Calculated properties

According to r2SCAN + transition-state theory, V_O in a-In-Zn-O (In:Zn = 1:2) (averaged over samples) (remark: a learned potential made the glass; not checked against measurements) has an activation energy of the defect's diffusivity (charge +2, 100 to 400 °C) of 1.16 eV.
According to HSE06 (relaxed in HSE06) + transition-state theory with r2SCAN prefactors, V_O in a-Ga-Zn-O (Ga:Zn = 5:1) (simulation cell of 174 atoms, sample ID 4) (remark: a learned potential made the glass; not checked against measurements) has an activation energy of the defect's diffusivity (charge +2, 100 to 400 °C) of 1.43 eV and a log10 of the diffusivity's Arrhenius prefactor in cm²/s (charge +2, 100 to 400 °C) of -1.5.
According to r2SCAN + transition-state theory, missing oxygen atom in the amorphous Ga<sub>2</sub>O<sub>3</sub> network (simulation cell of 180 atoms, sample ID 8) (remark: a learned potential made the glass; not checked against measurements) has an activation energy of the defect's diffusivity (charge +2, 100 to 400 °C) of 1.29 eV and a log10 of the diffusivity's Arrhenius prefactor in cm²/s (charge +2, 100 to 400 °C) of -2.5.
According to DD-PBE0 + transition-state theory with r2SCAN prefactors, oxygen vacancy (V_O) in amorphous indium gallium zinc oxide with In:Ga:Zn = 3:1:1 (averaged over samples) (remark: a learned potential made the glass; not checked against measurements) has an activation energy of the defect's diffusivity (charge +2, 100 to 400 °C) of 1.35 eV.